In the lab, Fe (Im-3m) shows a mean surface energy of 1.95 J/m². r²SCAN predicts that the (411) surface of bcc Fe [Im-3m] has a surface formation energy of 2.58 J/m^2.

r²SCAN+rVV10 predicts that the (131) Ac3SnSe2 surface [C2/c, monoclinic] has a surface formation energy of 0.68 J/m^2.

r²SCAN gives the (0001) surface of Zr6ON [P-31c] a surface formation energy of 1.87 J/m^2.

r²SCAN predicts that the (101) AgCuHgGeTe4 surface [I-4, tetragonal] has a surface formation energy of 0.30 J/m^2.

r²SCAN gives the (100) surface of Sr2RhHfO6 [P21/c] a surface formation energy of 1.50 J/m^2.

r²SCAN predicts that the (0001) BaZn(BO3)F surface [P-6, hexagonal] (remark: may be polar) has a surface formation energy of 1.21 J/m^2.

r²SCAN gives the (110) surface of strontium digermanide (SrGe2) [I4_1/amd, tetragonal] a surface formation energy of 0.58 J/m^2.

r²SCAN gives the (101) Hf2TiC2 surface [C2/m, monoclinic] a surface formation energy of 2.08 J/m^2.

r²SCAN gives the (201) surface of TaGe [P213] a surface formation energy of 2.06 J/m^2.

r²SCAN predicts that the (111) surface of MgRhSb [F-43m] has a surface formation energy of 0.98 J/m^2.

r²SCAN+U predicts that the (02-21) YMoF6 surface [R-3, rhombohedral] (remark: may be polar) has a surface formation energy of 0.96 J/m^2.

r²SCAN predicts that the (310) Mg3HfIr4 surface [Im-3m, cubic] has a surface formation energy of 2.42 J/m^2.

GGA-PBEsol gives the (33-1) Ni2GaS3 surface [Cc, monoclinic] (non-spin-polarized) a surface formation energy of 0.57 J/m^2.

r²SCAN gives the (10-10) LaTeF surface [P6_3/mmc, hexagonal] a surface formation energy of 0.48 J/m^2.

r²SCAN predicts that the (010) Cu2SnSe2S surface [Cc, monoclinic] has a surface formation energy of 0.39 J/m^2.

r²SCAN+rVV10 predicts that the (0001) 1T-germanium ditelluride surface [P-3m1, trigonal] has a surface formation energy of 0.19 J/m^2.

GGA-PBEsol predicts that the (0001) surface of Ti6C5 [P-3m1] has a surface formation energy of 1.87 J/m^2.

r²SCAN gives the (001) Ba4Zr3O10 surface [I4/mmm, tetragonal] a surface formation energy of 0.58 J/m^2.

r²SCAN predicts that the (001) HfTa3Si2 surface [Fmm2, orthorhombic] has a surface formation energy of 2.97 J/m^2.

r²SCAN+rVV10 gives the (11-20) Cd3In2Se6 surface [R3, rhombohedral] a surface formation energy of 0.46 J/m^2.

r²SCAN predicts that the (101) surface of Y2C2Te [C2/c] has a surface formation energy of 0.61 J/m^2.

r²SCAN+rVV10 gives the (100) AgCdSb surface [F-43m, cubic] a surface formation energy of 0.59 J/m^2.

r²SCAN predicts that the (111) surface of TaMnCo4 [F-43m] has a surface formation energy of 2.71 J/m^2.

r²SCAN predicts that the (211) surface of C15 MgZn2 [Fd-3m] has a surface formation energy of 1.00 J/m^2.

r²SCAN predicts that the (203) Mg2In7 surface [C2/m, monoclinic] has a surface formation energy of 0.47 J/m^2.

r²SCAN+rVV10 predicts that the (11-20) Zn4TeS3 surface [R3m, rhombohedral] has a surface formation energy of 0.45 J/m^2.

r²SCAN gives the (310) surface of Th3Cd2C [P4132] a surface formation energy of 1.09 J/m^2.

r²SCAN gives the (310) cubic spinel AgIn5S8 surface [F-43m, cubic] (remark: perhaps lowered by a distortion) a surface formation energy of 0.49 J/m^2.

r²SCAN+rVV10 gives the (112) Pt4Si surface [P4/nmm, tetragonal] a surface formation energy of 2.06 J/m^2.

r²SCAN+rVV10 predicts that the (100) surface of GdTiO3 [Pnma] has a surface formation energy of 1.56 J/m^2.

r²SCAN predicts that the (11-20) surface of LuAuO2 [P63/mmc] has a surface formation energy of 1.12 J/m^2.

r²SCAN predicts that the (210) Co7ZnN2 surface [Fm-3m, cubic] has a surface formation energy of 1.91 J/m^2.